According to r2SCAN+rVV10 with HSE06 band edges, Pt3Sn(111) on YOF(0001) (rhombohedral oxyfluoride structure) has an n-type Schottky barrier of 3.82 eV.
According to r2SCAN with HSE06 band edges, Mo3Ga deposited on GaN(10-10) (remark: this method failed its lab check) has an n-type Schottky barrier of 0.78 eV and a p-type Schottky barrier of 2.37 eV.
According to r2SCAN+rVV10 with HSE06 band edges, C15 YRh2(111) deposited on trigonal La2O3(0001) (remark: this method failed a lab check: a barrier's change between two metals on one substrate) has an n-type Schottky barrier of 1.51 eV and a p-type Schottky barrier of 3.76 eV.
At the r2SCAN+rVV10 with HSE06 band edges level, the IrO2(110)/arsenene monolayer contact (remark: the sheet didn't stay whole; this method failed a lab check: a barrier's change between two contacts, against spectra) shows an n-type Schottky barrier of 0.603 eV and a p-type Schottky barrier of 1.502 eV.
According to r2SCAN+rVV10 with HSE06 band edges, Sn(100) on HfO2(001) (tetragonal zirconia structure) has an n-type Schottky barrier of 1.62 eV.
According to r2SCAN+rVV10 with HSE06 band edges, Immm Nb3B4(001) on P21 HfZrO4(001) [ferroelectric hafnia (100)] (remark: this method failed a lab check: a barrier's change between two metals on one substrate) has an n-type Schottky barrier of 1.64 eV and a p-type Schottky barrier of 4.08 eV.
According to r2SCAN+rVV10 with HSE06 band edges, P63/mmc Hf(0001) on I41/amd BaCu2O2(100) (remark: this method failed a lab check: a barrier's change between two metals on one substrate) has an n-type Schottky barrier of 0.40 eV and a p-type Schottky barrier of 2.19 eV.
According to r2SCAN+rVV10 with HSE06 band edges, Fdd2 Y3Ge5(010) on P42/mnm TiO2(100) (remark: this method failed a lab check: a barrier's change between two metals on one substrate) has an n-type Schottky barrier of 0.47 eV and a p-type Schottky barrier of 2.90 eV.
At the r2SCAN with HSE06 band edges level, Sc deposited on ZnTe(001) (remark: this method failed a lab check: a barrier's change between two contacts on one III–V crystal; this method failed a lab check: a barrier's change between two nitrides or other such compounds on Si or Ge) shows an n-type Schottky barrier of 0.75 eV and a p-type Schottky barrier of 1.21 eV.
According to r2SCAN+rVV10 with HSE06 band edges, tetragonal TaP(001) deposited on triclinic HfZrO4(001) [baddeleyite (001)] (remark: this method failed a lab check: a barrier's change between two metals on one substrate) has an n-type Schottky barrier of 1.60 eV and a p-type Schottky barrier of 3.76 eV.
According to r2SCAN with HSE06 band edges, NbGe2 deposited on Ge(001) has an n-type Schottky barrier of 0.63 eV and a p-type Schottky barrier of 0.03 eV.
According to r2SCAN with HSE06 band edges, BePd on Si(001) (remark: this method failed its lab check) has an n-type Schottky barrier of 0.58 eV and a p-type Schottky barrier of 0.54 eV.
At the r2SCAN with hybrid band edges level, amorphous Zr0.7La0.3O1.85 on In2AsP (remark: a learned potential made the glass; this method failed its lab check) shows an electron barrier height of 2.724 eV and a hole barrier height of 2.262 eV.
At the r2SCAN+rVV10 with HSE06 band edges level, Pd(111) on Al2O3(0001) (corundum structure) shows an n-type Schottky barrier of 5.84 eV.
At the r2SCAN+rVV10 with HSE06 band edges level, fcc Rh(111) deposited on monoclinic B4C(010) (remark: this method failed a lab check: a barrier's change between two metals on one substrate) shows an n-type Schottky barrier of 2.27 eV and a p-type Schottky barrier of 1.52 eV.
According to r2SCAN+rVV10 with HSE06 band edges, I4/mmm Hf3Te2(001) on Cmcm La3TaO7(001) (remark: this method failed a lab check: a barrier's change between two metals on one substrate) has an n-type Schottky barrier of 3.76 eV and a p-type Schottky barrier of 1.17 eV.